DFT results

Calculations on an O vacancy with added N near the interface of amorphous HfO2 on monolayer MoS2 (1.1 Å into the amorphous HfO2 from interface 1) with r2SCAN+rVV10 (remark: one site in one model; the defect moves or rebonds away from this site; a lower structure may be missing; not checked against measurements) yield a reaction energy for passivation exchanging atoms with gas-phase N2, Fermi level at mid-gap of monolayer MoS2, exothermic negative of 2.21 eV and a passivation reaction energy (negative if exothermic) from NH3, releasing 3/2 H2 (Fermi level at mid-gap of monolayer MoS2) of 3.20 eV.
Calculations on an O vacancy with added N near the interface of amorphous HfO2 on amorphous InGaZn4O7 (0.2 Å into the amorphous HfO2 from interface 1) with r2SCAN (remark: one site in one model; the defect moves or rebonds away from this site; a lower structure may be missing; the passivant doesn't stay bonded at the defect; a nearby site is lower; a lower state of another sort isn't counted; includes a wider rearrangement of the stack; not checked against measurements) yield an energy of reaction for passivation, atoms referenced to N2 molecules, Fermi energy at midgap of a-InGaZn4O7 (negative = exothermic) of 2.02 eV and a reaction energy for passivating the defect with NH3 and liberating 3/2 H2, Fermi level at the middle of the amorphous InGaZn4O7 band gap (exothermic negative) of 3.01 eV.
Calculations on an As vacancy with added N near the interface of Al2O3 on As-terminated GaAs(001) (0.7 Å into the GaAs from interface 1, the upper As-terminated (001) face of GaAs against Al2O3) with r2SCAN (remark: one site in one model; includes a wider rearrangement of the stack; the defect moves or rebonds away from this site; not checked against measurements) yield a passivation reaction energy relative to N2 molecules, with the Fermi level at GaAs midgap (negative if exothermic) of -1.74 eV and a passivation ΔE (exothermic negative) for reaction with NH3 giving off 3/2 H2, Fermi level at gap center of GaAs of -0.75 eV.